pristine (110) facet of GaP, reaction H2S(g) → SH* + H* (dissociative adsorption; SH goes to the Ga atom and H to the P atom) at two bonded surface atoms (bare Ga and bare P), 1.25 nm² cell by r²SCAN+rVV10 (remark: charges from the smooth valence density) -> net charge on the reacting P atom from Bader analysis of the transition state -0.73 e, net charge on the reacting Ga atom from Bader analysis of the transition state 0.92 e, net charge on the reacting S atom from Bader analysis of the transition state -0.27 e, net charge on the reacting H atom from Bader analysis of the transition state 0.11 e